HSE06 on r2SCAN+rVV10 geometries run on layered hexagonal (held flat) AlN with Ca on 25% of the cation sites and Sn on 25% of the cation sites, stress-free, one quasi-random Al24Ca12Sn12N48 cell (remark: this method missed its lab check) finished: calculated VBM–CBM gap (counting any defect levels) = 1.49 eV
optB88-vdW//rev-vdW-DF2 run on reaction Al(hfac)Cl* → AlCl* + hfac* on Al/Cu-terminated η2-CuAl(001) (axes b < c < a), hfac: hexafluoroacetylacetonate (remark: this method puts whole depositions too far uphill) finished: reaction energy at infinite separation of the adsorbed species = 0.98 eV
LAK on r2SCAN geometries run on GaP (F-43m) with C on 3.12% of the Ga sites (7.7×10²⁰ cm⁻³), periodic array of neutral dopants, at the undoped r2SCAN lattice, no spin-orbit coupling (remark: not checked against measurements) finished: calculated center of gravity of the majority-spin in-gap impurity band relative to the valence-band maximum = 1.61 eV, calculated offset from the valence band maximum to the bottom of the majority-spin in-gap dopant band = 1.21 eV, calculated upper limit of the majority-spin band of impurity gap states above the valence-band maximum (VBM) = 1.73 eV, degree of filling of the spin-majority impurity band in the forbidden gap = 73 %, dopant (C) contribution to the spin-majority defect band in the gap = 19 %, proportion of the impurity-induced majority-spin gap states on the carbon atom's nearest neighbours = 35 %
rev-vdW-DF2 run on OH-terminated α-cristobalite SiO2(101) with 4.9 single Si-OH groups per nm², band of the Si-O stretch of OH bonded to Si (2 modes per cell) at the reacting site after the step Hf-O-H* + SiH(NMe2)3 → Hf-O-SiH(NMe2)2* + HNMe2 (earlier: HfCl4 binds at O-H and loses Cl as HCl, then H2O replaces the grafted group's Cl with OH, releasing HCl (three times)), 1.6 nm² cell (remark: such values missed their lab check in r2SCAN+rVV10; the product may have lower forms) finished: harmonic freq. (intensity-weighted avg.) = 937 cm-1
r2SCAN-D4//ωB97X-D3(BJ) run on reactant complex of the gas-phase abstraction Ru(CH2CHCH2)2(cod) + H → Ru(cyclo[CH2CH2CHCHCH2CHCHCH])(CH2CHCH2)2 + H2, doublet; cod: 1,5-cyclooctadiene (remark: not checked against measurements) finished: enthalpy relative to the separated reactants at 298 K = -80.0 kJ mol⁻¹
PW6B95-D3(BJ)//ωB97X-D3(BJ) run on gas-phase reaction of RhCl3 with CH3CH(CH3)OH to form Rh(CH3CH(CH3)O)Cl2 by proton transfer and HCl elimination (remark: the same calculation in ωB97M-V missed its lab check on transition metals' reaction enthalpies; a ground state's spin is unsure) finished: enthalpy of reaction at 298 K = 6.5 kJ mol⁻¹
HSE06 on r2SCAN+rVV10 geometries run on monoclinic (P21/c) HfO2 with Gd on 12.5% of the cation sites, Si on 6.25% of the cation sites and compensating vacancies on 3.12% of the O sites, stress-free, one quasi-random Hf26Gd4Si2O62 cell (remark: not checked against measurements; the polar phase is strongly distorted; 4f levels left out) finished: highest occupied level relative to that of the polar Pca2_1 phase, aligned at the anions = 0.11 eV, conduction-band-minimum shift from the polar Pca21 phase's value, anion-aligned = -0.17 eV
r2SCAN+rVV10 run on shorted FeCAP made of (111)-oriented Pca21 Hf0.5Zr0.5O2 and Re(0001) electrodes, 6 cation planes thick, ordered alloy, hcp Re strained to fit the film, abrupt single-domain model, polarization counted from cubic fluorite (remark: not checked against measurements) finished: polarisation along the film normal at mid-thickness as a proportion of its bulk value = 107 %